low-density amorphous structure of InGaZnO$_{4}$ at 4.75 grams per cubic centimetre, O atom (bonded to 2 In and 1 Zn; 2.96 Å from the defect) at an O vacancy (charge +2; the missing O was bonded to 2 In and 1 Ga; nearest metals Ga at 2.0 Å, In at 2.4 Å, Zn at 2.8 Å, Ga at 2.8 Å and In at 2.8 Å); r²SCAN (remark: such values missed their lab check; a learned potential made the glass; includes a lasting rearrangement of the glass); ¹⁷O quadrupolar coupling constant C_Q: 4.53 MHz; η$_{Q}$: 0.52